Calculated properties

formula  system  theory  remark  result
dehydrated a-SiO2 surface carrying free OH groups (1.4 per nm²) alongside strained, exposed Si atoms  C atom (bonded to H and 2 N; C-N 1.31 to 1.37 Å) of intact adsorbed 1,2,4-triazole, 0.69 nm⁻² coverage  HSE06 ΔSCF on r2SCAN+rVV10 geometries  not checked against measurements; one small patch, and a learned potential made the glass; the surface is metastable, as it has a lower form  core-level C 1s binding-energy shift (relative to C bonded to H and 2 N in gaseous triazole, 1.32 and 1.36 Å from its heavy neighbours) 1.69 eV
clean Ru(0001) surface  C atom (bonded to 2 H, C and S) of intact adsorbed BuSH, 0.99 nm⁻² coverage  RPBE ΔSCF on r2SCAN+rVV10 geometries  not checked against measurements; at best metastable, as a reacted form is lower  core-level C 1s binding-energy shift (relative to C bonded to 2 H, C and S in gaseous BuSH, after adding the adsorbate-free surface's work function) -1.43 eV
surface-hydroxylated (0001) α-Al2O3 (areal density of bridging OH = 15.3 nm⁻²)  C atom (in C2H5Al; bonded to 2 H, C and Al) of the adsorbed product of the step O-H* + O-AlEt2* → (O)2AlEt* + C2H6 (earlier: AlEt3 monomer binds at O-H and loses Et as C2H6), 0.73 nm⁻² coverage  r2SCAN ΔSCF on r2SCAN+rVV10 geometries  not checked against measurements; the product may have lower forms  C 1s BE shift from C bound to 2 H, C and Al in gas-phase TEAl -1.25 eV; initial-state part of the C 1s shift (relative to C bonded to 2 H, C and Al in gaseous AlEt3) -0.65 eV; final-state (screening) part of the C 1s shift (relative to C bonded to 2 H, C and Al in gaseous AlEt3) -0.60 eV